Calculated properties

At the RPBE level, a single N adatom on clean NiAl(110) (remark: the same calculation in r2SCAN+rVV10 missed its lab check on barriers) shows a hopping diffusion barrier in the easiest direction of 1.247 eV.
At the DFT (PBEsol) level, a single Mn adatom on Au(100) (remark: the same calculation in r2SCAN+rVV10 missed its lab check on barriers) shows a hopping diffusion barrier in the easiest direction of 0.884 eV and a barrier for exchange with a surface atom of 0.269 eV.
According to HSE06//r²SCAN+rVV10, a single Ir adatom on Si(111), with one F on each top Si atom (remark: the same calculation in r2SCAN+rVV10 missed its lab check on barriers; it lies within the top layers, so is no ordinary adatom; the saddle lies beneath the surface; may depend on the cell and k-mesh; an idealized termination) has a hopping diffusion barrier in the easiest direction of 0.594 eV.
At the r²SCAN+rVV10 level, a single Ti adatom on bare InP(110) (remark: this method missed its lab check on barriers; the adatom is metastable, as it's lower once it enters or rearranges the surface; it lies within the top layers, so is no ordinary adatom; assumes that the spin changes freely along the path) shows a hopping diffusion barrier in the easiest direction of 0.887 eV and a hopping diffusion barrier in the second easiest direction of 1.827 eV.
According to rev-vdW-DF2, an isolated Mn adatom on NH-terminated TiN(111) (1 ML NH on the sites of the next N layer) (remark: the same calculation in r2SCAN+rVV10 missed its lab check on barriers; functionals disagree on its spin; an idealized termination) has a hopping diffusion barrier in the easiest direction of 0.780 eV.
At the r²SCAN+rVV10 level, a single O adatom on Nb(100) (remark: this method missed its lab check on barriers) shows a hopping diffusion barrier in the easiest direction of 0.665 eV.
At the RPBE level, isolated Ti_ad on Al(111) (biaxial tension, ε = 1.5%) (remark: not checked against measurements) shows a hopping diffusion barrier in the easiest direction of 0.188 eV and a barrier for exchange with a surface atom of 0.389 eV.
According to DFT (PBEsol), a single H adatom on monolayer 1T-SnS2 (remark: the same calculation in r2SCAN+rVV10 missed its lab check on barriers) has a hopping diffusion barrier in the easiest direction of 0.286 eV.
According to DFT (PBEsol), a single Ti adatom on W(110) under 1.5% of biaxial compression (remark: not checked against measurements) has a hopping diffusion barrier in the easiest direction of 0.468 eV.
At the RPBE level, an isolated W atom adsorbed on Cu(111) covered by two pseudomorphic Zn overlayers (remark: not checked against measurements; the adatom is metastable, as it's lower once it enters or rearranges the surface; functionals disagree on its spin; the added element's arrangement is assumed) shows a hopping diffusion barrier in the easiest direction of 0.907 eV.
According to RPBE, a single Ni adatom on the Mo(211) surface (remark: the same calculation in r2SCAN+rVV10 missed its lab check on barriers) has a hopping diffusion barrier in the easiest direction of 0.382 eV, a hopping diffusion barrier in the second easiest direction of 1.174 eV and a barrier for exchange with a surface atom of 1.458 eV.
At the r²SCAN+rVV10 level, a lone Ti adatom on biaxially stretched graphene (3% tensile strain) (remark: this method missed its lab check on barriers) shows a hopping diffusion barrier in the easiest direction of 0.450 eV.